First-principles data

gallium monoarsenide, vanadium at the Ga position, 0 charge state, spin-1, nearly tetrahedral (Td) by PBEsol on HSE06 geometries → net spin on all the As atoms -0.15 electrons, net spin on all the Ga atoms 0.09 electrons, net spin on all the V atoms 2.05 electrons
monoclinic hafnium dioxide, Zr_Hf–S_O center, charge +2, on the O site with 3 Hf at 2.04 to 2.14 Å, atom: O with 1 S at 1.71 Å, 2 Hf at 2.15 to 2.24 Å and 1 Zr at 2.28 Å, 1.7 Å from the defect by DFT (r2SCAN) → Bader charge of O (ground state) -1.19 e, change in the Bader charge of O (from the perfect crystal) 0.10 e
monoclinic ZrO2 in P21/c, N on O's site next to Si on Zr's site, in its lowest form at each charge by hybrid DFT (HSE06) (remark: the supercell may bias an open shell's anisotropy; not checked against measurements) → transition level above the valence band top at a hydrostatic volume change of +1.5% (+3/+2) 2.152 eV, transition level above the valence band top at -2% biaxial strain in the (001) plane (+3/+2) 2.083 eV, transition level above the valence band top at -1% strain under uniaxial stress along [100] (+3/+2) 2.169 eV
clean (10-10)-oriented AlN surface, surface Al atom (bonded to H and 3 N; level with the adsorbate-free surface's top heavy atom) beside intact adsorbed SiHCl3, at a coverage of 1.08/nm² by PBEsol ΔSCF on r2SCAN+rVV10 geometries (remark: its lab check passed, but had no case like this; partly dissociated, with a bond stretched by over 18%; at best metastable, as a reacted form is lower) → core-level Al 2p3/2 binding-energy shift (relative to the substrate's own line) 1.10 eV
beta-trisilicon tetranitride, H_i–Si_N center, N sublattice position coordinated by 3 Si atoms, mean separation 1.74 Å, total spin magnetization 0 μB (charge state +2), 1 μB (charge state +1), metastable state of the +2 defect by r2SCAN + one-dimensional multiphonon theory with HSE06 coupling (remark: one charge is never the lowest (negative U); the pair isn't bound at some charges; from an extrapolated curve; other routes probably dominate; depends on where the coupling is taken; such values missed their lab check badly, and real capture can be far faster) → direct multiphonon capture cross-section at 300 K (electron capture at charge +2) 5.1e-23 cm²
bare Cu(100) substrate, ordered monolayer of the alcohol C10H5F17O (R-OH → RO* + ½ H2, R = 1H,1H,2H,2H-perfluorodecyl), molecular coverage 3.16 nm⁻², 1 per periodic cell by optB88-vdW on rev-vdW-DF2 geometries (remark: not checked against measurements) → reaction energy per molecule (from the uncoated surface and the gas, negative if favourable) -1.56 eV
O_i point defect near the interface of a-SiO2 on a-InGaZnO4, interface #1, 5.7 Å into a-InGaZnO4, bonds: In ×1, O ×1, Zn ×1 for charge +2 and Ga ×2, In ×1, Zn ×1 for charge -2 by HISS (remark: one site in one model; the defect moves or rebonds away from this site; not converged with the cell's size; an unsure charge correction; its depth differs with its charge; the same calculation in HSE06 missed its lab check) → transition level above valence band of amorphous InGaZnO4 (+2/0) 1.79 eV
buckled-dimer Si0.5Ge0.5(100)p(2×2) surface without adsorbates, surface Ge atom (bonded to 2 Si and Ge, and to Al of the adsorbate; 0.3 Å below the adsorbate-free surface's top heavy atom) beside intact adsorbed AlMe2Cl, at a coverage of 0.82/nm² by HSE06 ΔSCF on r2SCAN+rVV10 geometries (remark: its lab check passed, but had no case like this; one random arrangement of the alloy; a 3p hole stands in for the 3d one; at best metastable, as a reacted form is lower) → core-level Ge 3d5/2 binding energy (from the vacuum level of the adsorbate-free surface, calibrated to one measured line) 33.75 eV, core-level Ge 3d5/2 binding-energy shift (relative to the substrate's own line) -0.19 eV
anti-aligned bilayer PtS2 under interlayer sliding (initial stacking AbC AcB, final stacking AbC BaC), biaxial strain ε = -2%, site order: bottom to top, uppercase = anion by rev-vdW-DF2 (remark: not checked against measurements; this method probably binds layers somewhat too strongly) → interlayer binding energy 20.23 meV/Å², sliding barrier 22.27 meV per unit cell, sliding barrier per area 2.129 meV/Å²
H absorbed interstitially just under the Al-terminated NiAl(100) surface, hydrogen overlayer of 10.6 atoms/nm² (7 per cell), most loosely bound atom at its most stable interstitial site 2.15–4.3 Å deep, others left adsorbed by rev-vdW-DF2 → height of H above the clean surface's top atoms -4.29 Å, distance from H to the nearest Ni 1.61 Å, distance from H to the nearest other H of the layer 5.53 Å, Bader charge of H -0.60 e
AbA–BcB–AbA–CaC–AbA–BcB-stacked 6-layer MoS2 slab, stacking written from the bottom layer up, anion sites capitalized by r2SCAN+rVV10 (remark: not checked against measurements) → interlayer binding energy (per interface) 22.18 meV/Å²
bilayer of H-WSeTe (Te-W-Se from the bottom) on H-WSeTe (Se-W-Te from the bottom) midway between AbA BaB and AbA CbC stacking, stacking written from the bottom layer up, anion sites capitalized by rev-vdW-DF2 (remark: not checked against measurements; sensitive to the choice of valence shells) → energy relative to AbA BaB stacking 43.59 meV per unit cell, interlayer spacing between the facing atomic planes 3.711 Å
zircon (ZrSiO4), V_O–P_Si center, charge 0, spin 1/2, about Cs symmetry, nucleus: Si with 4 O at 1.63 Å, 3.62 Å from the atom with the most spin by PBEsol on HSE06 geometries (remark: the isotropic part lacks core polarization) → isotropic ²⁹Si hyperfine coupling a -32.9 MHz, axial ²⁹Si hyperfine coupling b (A∥ = a + 2b) -0.70 MHz
reaction SiH3N(CH3)2* → N(CH3)2* + SiH3* on Si-terminated PtSi(011) (axes b < a < c) precovered with 3.8 N(CH3)2 per nm², in-plane cell area 1.58 nm² by rev-vdW-DF2 (remark: this method missed its lab check on clean surfaces' barriers; it binds differently on the clean surface) → energy of the transition state less that on the clean surface, both relative to the gas 1.01 eV
the gas-phase protolysis WH2Cl3 + H2 → WH3Cl2 + HCl by transition-state theory with Eckart tunneling on ωB97M-V//ωB97X-D3(BJ) (remark: this method missed its lab check on rates; a structure keeps a stray imaginary mode; strong spin-orbit coupling is left out) → log10 of the reaction probability per collision (100 °C, high-pressure limit) -17.8, log10 of the reaction probability per collision (200 °C, high-pressure limit) -14.9, log10 of the reaction probability per collision (300 °C, high-pressure limit) -13.0, log10 of the reaction probability per collision (400 °C, high-pressure limit) -11.6
reaction SiH3CH3* → CH3* + SiH3* on Co/Si-terminated CoSi(100) precovered with 4.3 PF3 per nm², in-plane cell area 1.17 nm² by RPBE//rev-vdW-DF2 → activation barrier from the adsorbed reactant 1.76 eV, reverse activation barrier from the separately adsorbed products 1.34 eV, energy of the transition state relative to the gas-phase reactant 1.72 eV